Simulation summary

Within harmonic transition-state theory on RPBE//rev-vdW-DF2, scission of surface-bound CH2NH2 into surface-bound CH2 and NH2 on the Al/Ni termination of NiAl(110) is found to have a log10(k_1/s⁻¹), forward step, T = 200 °C of 1.7, a log10(k_1/s⁻¹), forward step, T = 300 °C of 3.8, a log10(k_1/s⁻¹), forward step, T = 400 °C of 5.3 and a base-10 logarithm of the per-site reverse rate constant in s⁻¹ at 300 °C and unit coverages of 4.8.

solid Sn(Me)Cl3 (molecular crystal, space group Pna21) was studied in r2SCAN-D4//rev-vdW-DF2 (remark: the same calculation in rev-vdW-DF2 missed its lab check on differences between like compounds), where its static energy of sublimation ΔE_sub, phonons and molecular vibrations excluded equals 67.5 kJ mol⁻¹, its enthalpy of sublimation at 298 K equals 62.1 kJ mol⁻¹ and its dispersion component (D4) of the static energy of sublimation equals 31.6 kJ mol⁻¹.

Within rev-vdW-DF2//r2SCAN+rVV10, HF on 1 ML H-capped Si(110) (one H atop each top Si) (not dissociated, surface concentration 0.80E14 cm-2) (remark: not checked against measurements) is found to have an adsorption energy (negative if bound) of -0.13 eV.

Within HSE06, a Mg atom occupying an Al lattice site (Mg_Al) in aluminium nitride (charge-state-specific ground-state geometry) (remark: not checked against measurements) is found to have an acceptor ionization energy (−1/0) of 0.68 eV, a pressure coefficient of the (0/-1) transition level relative to the valence band maximum of -2 meV/GPa and a ∂(E_CBM − ε(0/-1))/∂P of 46 meV/GPa. In experiments on AlN (P63mc), the defect level above the valence band is 630 meV (for Mg, acceptor).

Within optB88-vdW//rev-vdW-DF2, rutile palladium(IV) oxide (remark: not checked against measurements; counts from a falsely ferromagnetic state of an element; has imaginary modes; open d shells are described poorly without a U) is found to have a G_f at 200 °C vs. solid Pd and O2 gas at 1 bar (harmonic) of -0.210 eV/atom, a G_f at 300 °C vs. solid Pd and O2 gas at 1 bar (harmonic) of -0.155 eV/atom and a G_f at 400 °C vs. solid Pd and O2 gas at 1 bar (harmonic) of -0.100 eV/atom.

an isolated pair of neutral He and Si atoms (lowest electronic state found, relative to the separate atoms) was studied in scalar-relativistic PBE0 (remark: not checked against measurements), where its interaction energy at a separation of 2 Å equals 0.189 eV, its interaction energy at a separation of 2.2 Å equals 0.085 eV, its interaction energy at a separation of 2.4 Å equals 0.032 eV and its interaction energy at a separation of 2.6 Å equals 0.007 eV.

The etch step (*Ge)2(*SiH)GeH + CH3(g) → (*Ge)2(*SiH)Ge• + CH4(g) (CH3• taking H) on H-terminated Si0.5Ge0.5(100)-(2×1) surface with one H per dimer atom (lateral cell area of 1.22 nm²) was studied in HSE06-D3(BJ)//r2SCAN+rVV10 (remark: not checked against measurements; one random arrangement of the alloy), where its adsorption energy of the reactant in the initial state, negative when bound equals -0.12 eV, its reaction energy from the separated reactants to the separated products equals -1.60 eV, its final-state energy before desorption, relative to the separated reactants equals -1.78 eV and its desorption energy of the volatile product equals 0.18 eV.

An Au atom occupying a Cd lattice site (Au_Cd) in cadmium(II) telluride was studied in HSE06 (remark: a further charge may be stable), where its maximum stable charge state equals 0.00 e and its lower limit of the stable charge states equals -1 e.

Within rev-vdW-DF2, Ru(10-15) with adsorbed cyclo-C(CH2CH3)CCHCHCH is found to have a nearest-neighbour C_ads–Ru_surf distance of 2.03 Å and a max. C-C bond length (adsorbate) of 1.52 Å.

Within PBEsol, La4C2Cl5 (Immm) (structure optimized with r2SCAN, axes chosen so that c > b > a) (remark: without dispersion, so weakly bound layers or chains may lie too far apart) is found to have an a-axis ρ₀λ figure of merit in the constant-mean-free-path approximation of 25.3 ×10⁻¹⁶ Ω m², a b-axis ρ₀λ figure of merit in the constant-mean-free-path approximation of 202 ×10⁻¹⁶ Ω m², a ρ₀λ product along c (constant mean free path approximation) of 2510 ×10⁻¹⁶ Ω m² and a ρ×λ figure of merit (constant mean free path, from the isotropic average of the conductivity tensor) of 67.0 ×10⁻¹⁶ Ω m².

Within RPBE on rescaled PBEsol geometries, the step running along the [010] direction on the (100) facet of copper (Fm-3m) (one atomic layer in height, derived from (301) without reconstruction, steps separated by terraces of width 5.3 Å) (remark: the same calculation in r2SCAN+rVV10 missed its lab check) is found to have a step energy per repeat unit along the edge of 244 meV and a ledge energy per unit length of 66.5 meV/Å.

Interstitial H neighboring interstitial N (H_i–N_i) in m-hafnium dioxide (total magnetic moment 0 μB for q = +2 and 1 μB for q = +1, metastable configuration at q = +2) was studied in HSE06 (remark: one charge is never the lowest (negative U); such values missed their lab check), where its relaxation energy in charge state +2, from the equilibrium geometry of charge state +1 equals 2.22 eV.

Within HSE06 on r2SCAN+rVV10 geometries, Y-doped layered hexagonal Al0.75Sc0.25N (16.7% of cation sites, layers held flat) (ε_xx = ε_yy = +3% referred to the wurtzite phase's (0001) plane, one SQS realization, Al28Sc12Y8N48) (remark: this method missed its lab check) is found to have a calculated E_g (counting any defect levels) of 2.42 eV.

A C atom (in C13H17HfO4; bonded to O and 3 C) of the adsorbed product of the step O-Hf(MeCp)2(OMe)* + O3 → O-Hf(MeCp)(OMe)(MeCpO3)* (earlier: Hf(MeCp)2Me(OMe) binds at O-H and loses Me as CH4) on α-cristobalite SiO2(101) with 4.9 single silanols per nm² (coverage 0.61 per nm²) was studied in PBEsol ΔSCF on r2SCAN+rVV10 geometries (remark: not checked against measurements; the product may have lower forms), where its core-level C 1s binding-energy shift (relative to C bonded to 3 C and Hf in gaseous Hf(MeCp)2Me(OMe)) equals 2.06 eV.

Within HSE06 ΔSCF, a Si atom (bonded to 1 O at 1.65 Å and 3 C at 1.84 to 1.89 Å; 1.9 Å from the defect's centre; 0.8 Å into the 4H-SiC from the interface) at a C dangling bond (backed by three Si) (charge 0; spin moment 1 μB; 0.9 Å into the 4H-SiC from the interface) in a stack of 4H-SiC(11-20) with an overlayer of SiO2 (remark: atoms' shifts narrowly missed their lab check; one small model of the interface; the mean of any spin-split line; the frozen core made Si's shifts 12% too large in test molecules) is found to have a Si 2p XPS chemical shift from the mean binding energy in the defect-free 4H-SiC interior of 0.55 eV.

Within HSE06, a Sb atom occupying a P lattice site (Sb_P) in cubic boron monophosphide (each chemical potential set to the energy per atom of the pure element) (remark: not checked against measurements) is found to have an energy of defect formation with the Fermi level at the gap centre of 2.57 eV, a thermodynamically stable charge state at E_F = E_VBM + E_g/2 of 0.00 e and a formation energy at the VBM for charge state 0 of 2.57 eV.

Within PBEsol, wurtzite Al0.67Sc0.33N alloyed with B at 16.7% of the cation sites ((0001) film, -3% biaxial strain, Al24Sc16B8N48 SQS cell, homogeneous polarization switching via the h-BN-like structure) is found to have a P_s along c (ΔP/2) of 117.8 μC/cm2.

the surface reaction SiH3I* → SiH3* + I* on the Si-terminated IrSi(011) surface (axes b < a < c) was studied in RPBE//rev-vdW-DF2 (remark: not checked against measurements), where its surface reaction energy ΔE, each adsorbate in its own cell equals -1.57 eV.

Within rev-vdW-DF2, an ordered monolayer of the thiol C12H10S (R-SH → RS* + ½ H2, R = biphenyl-4-yl) on clean TiN(100) surface (surface density 3.2 molecules per nm², 2 in each cell) (remark: not checked against measurements) is found to have a ΔE_rxn per molecule (vs uncoated surface + gas, negative if favourable) of -2.04 eV, an area-normalised energy of reaction between the uncoated substrate and the vapour (negative when exothermic) of -6.5 eV/nm² and a work function of the bare surface of 3.19 eV.

gaseous AlBr3(SMe2)⁺ (doublet, cation of: tribromo(dimethyl sulfide)aluminium) was studied in ωB97X-D3(BJ), where its Hirshfeld charge on Al equals 0.37 e, its algebraically smallest Hirshfeld charge of an individual bromine atom equals -0.09 e, its most positive Br net atomic charge by Hirshfeld partitioning equals 0.09 e, its Hirshfeld charge on the dimethyl sulfide ligand equals 0.52 e, its Hirshfeld spin population ρ_spin(Al) equals 0.01 and its min. Hirshfeld spin on one Br atom equals 0.00.

Within vdW-DF2, trisilylamine adsorbed on bare Ir(111) (coverage 0.98 per nm², reacted: split into Si3NH3 (on Ir) and 6 × H (on Ir), 6 Si-H bonds opened) (remark: the same calculation in r2SCAN+rVV10 missed its lab check) is found to have a reactive adsorption energy from the gas (negative if exothermic) of -3.29 eV.

Within r2SCAN+rVV10//rev-vdW-DF2, a MoBr4 surface species on tetragonal MoSi2(110) with Mo and Si in the outermost layer (remark: the same calculation in rev-vdW-DF2 missed its lab check) is found to have an adsorption energy E_ads (negative = bound) of -5.47 eV and a formation energy with Mo(s), HBr(g) and H2(g) as reference states of -6.70 eV.

Within PBEsol + Boltzmann transport with electron-phonon scattering, AgHf2 (I4/mmm) (remark: the same calculation in r2SCAN missed its lab check) is found to have a phonon-limited electrical resistivity along a at 295 K of 19.6 μΩ-cm, an electron-phonon resistivity at 295 K along [001] of 16.4 μΩ-cm, a phonon-limited electrical resistivity at 295 K from the direction-averaged conductivity of 18.4 μΩ-cm and an electron mean free path λ at 295 K, from the ρλ product and the phonon-limited resistivity of 10.3 nm.

Interstitial Al (Al_i) in hafnium zirconate (P-1) (ordered alloy, elemental reference states for all atomic chemical potentials) was studied in r2SCAN with HSE06 band edges (remark: a lower state may be missing; not checked against measurements), where its energy of defect formation with the Fermi level at the gap centre equals -1.14 eV and its thermodynamically stable charge state at E_F = E_VBM + E_g/2 equals 3 e.